At the WC level, delta-tungsten mononitride shows a D(E) averaged from about 0.2 eV below to about 0.2 eV above EF of 0.526 states/eV per atom and an average vF of 6.940 10⁵ m/s.
At the PBE level, Ni5Pd3 (I4/mmm) (-0.5% biaxial strain in the (001) plane) shows a D(E) averaged from about 0.2 eV below to about 0.2 eV above EF of 1.649 states/eV per atom, a spin polarisation near the Fermi level of -80.39 %, a largest on-site spin moment of 0.856 Bohr magnetons, a strain-induced change in total energy of 0.528 meV/atom and a mean in-plane normal stress in the tension-positive convention of -1.097 GPa.
According to PBEsol, CuNi2Mn (#65) (remark: not the ground state) has a D(E) averaged from about 0.2 eV below to about 0.2 eV above EF of 1.017 states/eV per atom, an average vF of 2.751 10⁵ m/s and a largest on-site spin moment of 2.374 Bohr magnetons.
At the PBE level, Ga3Au3Hf2 (#38) shows a D(E) averaged from about 0.2 eV below to about 0.2 eV above EF of 0.511 states/eV per atom.
At the r2SCAN level, cubic trivanadium silicide shows a D(E) averaged from about 0.2 eV below to about 0.2 eV above EF of 1.426 states/eV per atom.
According to PBE, Ni3Cu3Sn2 (Pmm2) has a D(E) averaged from about 0.2 eV below to about 0.2 eV above EF of 0.541 states/eV per atom.
According to PBE, CoCu (P63/mmc) (-0.8% uniaxial strain along [1-100]) has a D(E) averaged from about 0.2 eV below to about 0.2 eV above EF of 0.982 states/eV per atom, an average vF of 3.226 10⁵ m/s, a spin polarisation near the Fermi level of -64.86 % and a largest on-site spin moment of 1.569 Bohr magnetons.
According to WC, niobium phosphide (NbP) (#187) has a D(E) averaged from about 0.2 eV below to about 0.2 eV above EF of 0.256 states/eV per atom.
According to PBEsol, AlFeLa2O6 (#148) (+0.8% biaxial strain in the (0001) plane) (remark: doubtful: the run may have ended in a false, metastable or unconverged electronic or spin state) has a D(E) averaged from about 0.2 eV below to about 0.2 eV above EF of 0.530 states/eV per atom, a spin polarisation near the Fermi level of -99.99 % and a largest on-site spin moment of 0.888 Bohr magnetons.
At the LDA level, ReMoS2Se2 (#187) shows a D(E) averaged from about 0.2 eV below to about 0.2 eV above EF of 0.383 states/eV per atom.
At the PBE level, In3Ag3Li2 (#8) (-1.5% biaxial strain in the (001) plane) (remark: doubtful: the k-mesh, or the interpolation on it, may be too coarse) shows a D(E) averaged from about 0.2 eV below to about 0.2 eV above EF of 0.282 states/eV per atom.
At the PBE level, GaYTe2H2 (#25) shows a D(E) averaged from about 0.2 eV below to about 0.2 eV above EF of 0.199 states/eV per atom.
According to AM05, Re3B (#63) has a D(E) averaged from about 0.2 eV below to about 0.2 eV above EF of 0.557 states/eV per atom.
At the PBE+D3(BJ) level, ZrS2 (P-3m1) (on the lattice of TiS2) shows a D(E) averaged from about 0.2 eV below to about 0.2 eV above EF of 0.116 states/eV per atom.
At the r2SCAN level, ordered Zr0.5Hf0.5Si0.5Ge0.5 (#47) shows a D(E) averaged from about 0.2 eV below to about 0.2 eV above EF of 0.350 states/eV per atom and an average vF of 4.944 10⁵ m/s.
According to BLYP, ScMoC2 (P63/mmc) (on the lattice of ScCrC2) has a D(E) averaged from about 0.2 eV below to about 0.2 eV above EF of 0.453 states/eV per atom.
At the PBEsol level, gallium antimonide (GaSb) (#123) shows a D(E) averaged from about 0.2 eV below to about 0.2 eV above EF of 0.522 states/eV per atom and an average vF of 9.740 10⁵ m/s.
At the LAK level, ordered Cd0.5Hg0.5Se (#123) shows a D(E) averaged from about 0.2 eV below to about 0.2 eV above EF of 0.285 states/eV per atom and an average vF of 4.662 10⁵ m/s.
At the PBE level, AlZrHf2 (#25) (+1.6% biaxial strain in the (010) plane, other dimensions held) shows a D(E) averaged from about 0.2 eV below to about 0.2 eV above EF of 0.889 states/eV per atom, an average vF of 2.649 10⁵ m/s, a strain-induced change in total energy of 7.535 meV/atom and a mean in-plane normal stress in the tension-positive convention of 3.435 GPa.
At the PBEsol level, BiY4AsO4 (#12) (-4.5% uniaxial strain along [010]) shows a D(E) averaged from about 0.2 eV below to about 0.2 eV above EF of 0.134 states/eV per atom, a strain-induced change in total energy of 11.62 meV/atom and a uniaxial stress σ (positive in tension) of -4.152 GPa.
At the PW91 level, La2MnCoSi2 (P-4m2) (+2% biaxial strain in the (001) plane, other dimensions held) shows a D(E) averaged from about 0.2 eV below to about 0.2 eV above EF of 0.889 states/eV per atom, a spin polarisation near the Fermi level of -33.75 % and a largest on-site spin moment of 1.272 Bohr magnetons.
At the LDA level, Ni5Fe2Mn3 (#123) (+1.5% biaxial strain in the (001) plane, other dimensions held) shows a D(E) averaged from about 0.2 eV below to about 0.2 eV above EF of 0.991 states/eV per atom, a spin polarisation near the Fermi level of -59.12 % and a largest on-site spin moment of 3.443 Bohr magnetons.
According to PBEsol, RuNbLaKO6 (#216) has a D(E) averaged from about 0.2 eV below to about 0.2 eV above EF of 0.394 states/eV per atom, a spin polarisation near the Fermi level of -26.21 % and a largest on-site spin moment of 0.458 Bohr magnetons.
According to r2SCAN, ThCr2Si2-type Co2LaSi2 has a D(E) averaged from about 0.2 eV below to about 0.2 eV above EF of 0.576 states/eV per atom.
At the WC level, Ir3Ru3MoTi (#99) (on the lattice of TiMoRu3Ni3) shows a D(E) averaged from about 0.2 eV below to about 0.2 eV above EF of 0.713 states/eV per atom.
At the PBEsol level, AlGaNSb (#160) (remark: doubtful: the k-mesh, or the interpolation on it, may be too coarse) shows a D(E) averaged from about 0.2 eV below to about 0.2 eV above EF of 0.228 states/eV per atom and an average vF of 9.658 10⁵ m/s.
According to rSCAN, TaNbAsP (Imm2) has a D(E) averaged from about 0.2 eV below to about 0.2 eV above EF of 0.164 states/eV per atom.
According to revPBE, a sheet of TaWTe4 (-2% biaxial strain in its plane) has a D(E) averaged from about 0.2 eV below to about 0.2 eV above EF of 0.662 states/eV per atom.
At the LAK level, tungsten (W) shows a D(E) averaged from about 0.2 eV below to about 0.2 eV above EF of 0.345 states/eV per atom and an average vF of 8.519 10⁵ m/s.
At the PBEsol level, ordered Hf0.5Ti0.5N (#123) (at 5 GPa) shows a D(E) averaged from about 0.2 eV below to about 0.2 eV above EF of 0.383 states/eV per atom and an average vF of 7.825 10⁵ m/s.
At the LDA level, NbWSe2Te2 (#156) shows a D(E) averaged from about 0.2 eV below to about 0.2 eV above EF of 0.565 states/eV per atom.
At the rev-vdW-DF2 level, GeSc2Te4 (#160) shows a D(E) averaged from about 0.2 eV below to about 0.2 eV above EF of 0.228 states/eV per atom.